Simulation summary

compound & space group & case & functional & remark & ¹⁰¹Ru quadrupole coupling constant CQ [MHz] & quadrupolar asymmetry parameter ηQ \\
\hline
rutile TiO2 & P42/mnm & Ru on Ti's site, charge +2, spin 1, about C2 symmetry, nucleus: Ru with 6 O at 1.80 to 2.07 Å, part of the defect and with the most spin & HSE & not checked against measurements & 136 & 0.61 \\
sapphire (aluminum oxide) & - & Ru interstitial, charge +1, spin 1/2, about Ci symmetry, nucleus: Ru with 6 O at 2.08 to 2.23 Å and 2 Al at 2.23 to 2.24 Å, part of the defect and with the most spin & HSE & not checked against measurements; the sign means little, as η is near 1 & -121 & 1 \\